DFT results

Q: What does VASP (PBEsol) give for hexagonal 4H-SiC with Al at a doping level of 10^20.7 cm⁻³ (growth conditions: 1200 °C, anion share 0.9)?
A: The log10 of the free hole concentration p in cm⁻³ is 20.70, the acceptor energy level is 0.160 eV and the supersaturation expressed as a chemical potential difference is 0.799 eV.